First-principles data

| Compound | Symmetry | Case | Functional | Remark | Result |
|---|---|---|---|---|---|
| RhNi3Al4 | P4/mmm | - | DFT-r2SCAN | - | density of states N(E) averaged over approximately EF ± 0.2 eV 0.501 states/eV per atom; G_VRH 77.10 GPa; modulus of elasticity (Hill average) 203.0 GPa; C11 226.2 GPa; C12 166.6 GPa; C13 158.6 GPa |
| TcPt3O6 | Cmmm | +3% biaxial strain in the (010) plane, other dimensions held | vdW-DF3-opt1 | - | density of states N(E) averaged over approximately EF ± 0.2 eV 0.490 states/eV per atom; elastic strain energy 30.40 meV per atom; half-trace of the in-plane stress tensor (compression negative) 14.07 GPa |
| V4ZnC2As | P-6m2, #187 | uniaxially strained by +1.5% along [11-20], zero transverse strain | DFT-r2SCAN | - | density of states N(E) averaged over approximately EF ± 0.2 eV 0.530 states/eV per atom; elastic strain energy 2.782 meV per atom; uniaxial tensile stress (negative in compression) 4.799 GPa |
| WVTe4 | Cmm2, #35 | - | OFR2 | - | density of states N(E) averaged over approximately EF ± 0.2 eV 0.631 states/eV per atom |
| molybdenum mononitride | P63/mmc, #194 | -1% (11-20) biaxial strain | DFT-r2SCAN | - | density of states N(E) averaged over approximately EF ± 0.2 eV 0.354 states/eV per atom; elastic strain energy 4.895 meV per atom; half-trace of the in-plane stress tensor (compression negative) -7.972 GPa |
| MoAu2 | Immm, #71 | lattice fixed to that of MoPd2 | r²SCAN+D3(BJ) | - | density of states N(E) averaged over approximately EF ± 0.2 eV 0.983 states/eV per atom; mean magnitude of the group velocity on the Fermi surface 3.496 10⁵ m/s |
| Sr2Zn3Al5 | P-4m2, #115 | +3% (110) biaxial strain | PBEsol+D3(BJ) | - | density of states N(E) averaged over approximately EF ± 0.2 eV 0.385 states/eV per atom |
| Rh3Co4Ru | Cm, #8 | - | DFT-PBEsol | - | density of states N(E) averaged over approximately EF ± 0.2 eV 1.471 states/eV per atom; spin polarization P close to the Fermi level -5.10 %; largest local spin magnetic moment μ_spin 1.375 μ_B |
| Cu2Al3 | I4/mmm, #139 | - | r²SCAN+rVV10 | - | density of states N(E) averaged over approximately EF ± 0.2 eV 0.328 states/eV per atom |
| Ti5Mo4 | P-3m1, #164 | (10-10) biaxial strain, ε∥ = +2.4%, ε⊥ = 0 | DFT-HSE06 | - | density of states N(E) averaged over approximately EF ± 0.2 eV 0.808 states/eV per atom; elastic strain energy 20.60 meV per atom; half-trace of the in-plane stress tensor (compression negative) 8.110 GPa |
| ScNb4 | C2/m | - | DFT-HSE06 | - | density of states N(E) averaged over approximately EF ± 0.2 eV 1.048 states/eV per atom |
| LaCdAg3Si2 | Amm2, #38 | lattice fixed to that of LaCuAg3Si2 | DFT-r2SCAN | doubtful: the k-mesh, or the interpolation on it, may be too coarse | density of states N(E) averaged over approximately EF ± 0.2 eV 0.288 states/eV per atom |
| TaTiSi | P-62m, #189 | lattice fixed to that of TaMoSi | LAK | - | density of states N(E) averaged over approximately EF ± 0.2 eV 0.749 states/eV per atom |
| La6In2N | Fm-3m | - | DFT-HSE06 | - | density of states N(E) averaged over approximately EF ± 0.2 eV 0.604 states/eV per atom |
| Lu2NO | R-3m, #166 | lattice fixed to that of Sc2NO | BEEF-vdW | - | density of states N(E) averaged over approximately EF ± 0.2 eV 0.192 states/eV per atom; mean magnitude of the group velocity on the Fermi surface 9.616 10⁵ m/s |
| CaLaCd | I4mm | - | DFT-PBEsol | - | density of states N(E) averaged over approximately EF ± 0.2 eV 0.951 states/eV per atom; mean magnitude of the group velocity on the Fermi surface 2.968 10⁵ m/s; G_VRH 16.55 GPa; modulus of elasticity (Hill average) 42.03 GPa; C11 44.76 GPa; C12 14.86 GPa |
| TaCoNiTi | F-43m, #216 | - | DFT (LDA) | - | density of states N(E) averaged over approximately EF ± 0.2 eV 1.294 states/eV per atom; mean magnitude of the group velocity on the Fermi surface 3.079 10⁵ m/s; largest local spin magnetic moment μ_spin 0.000 μ_B |
| Nb3GaN | Cmcm, #63 | - | r²SCAN+SOC | - | density of states N(E) averaged over approximately EF ± 0.2 eV 0.464 states/eV per atom |
| Fe5Si | P-3m1 | - | r²SCAN+rVV10 | - | density of states N(E) averaged over approximately EF ± 0.2 eV 0.645 states/eV per atom; spin polarization P close to the Fermi level -44.64 %; largest local spin magnetic moment μ_spin 2.651 μ_B |
| Fe5PbAl4 | P4/mmm, #123 | - | OFR2 | - | density of states N(E) averaged over approximately EF ± 0.2 eV 0.939 states/eV per atom; spin polarization P close to the Fermi level -69.50 %; largest local spin magnetic moment μ_spin 2.412 μ_B |
| LiMgPtSb | F-43m | - | BLYP | - | density of states N(E) averaged over approximately EF ± 0.2 eV 0.173 states/eV per atom; mean magnitude of the group velocity on the Fermi surface 6.144 10⁵ m/s; G_VRH 15.55 GPa; modulus of elasticity (Hill average) 43.59 GPa; C11 82.96 GPa; C12 68.98 GPa |
| TaCu | P21/m, #11 | lattice fixed to that of TaRh | AM05 | - | density of states N(E) averaged over approximately EF ± 0.2 eV 0.888 states/eV per atom; mean magnitude of the group velocity on the Fermi surface 3.534 10⁵ m/s |
| V4FeAl2O | P-3m1, #164 | - | GAM | - | density of states N(E) averaged over approximately EF ± 0.2 eV 0.687 states/eV per atom |
| PdNb2Te6 | - | nanosheet | rev-vdW-DF2 | - | density of states N(E) averaged over approximately EF ± 0.2 eV 0.281 states/eV per atom |